DFT results

intermetallic Mg6ZnAl (Cmmm)
functional: PBEsol
lattice constant a: 6.107 Å
lattice constant b: 6.108 Å
lattice constant c: 8.647 Å
density: 2.453 g/cm³
mean distance to the nearest neighbour: 3.043 Å
mean distance from Al to its 12 nearest neighbours: 3.066 Å

intermetallic SrMg2Rh (R3m)
functional: r2SCAN
lattice constant a: 4.606 Å
lattice constant c: 16.95 Å
density: 3.825 g/cm³
mean distance to the nearest neighbour: 2.818 Å
shortest distance between two atoms: 2.663 Å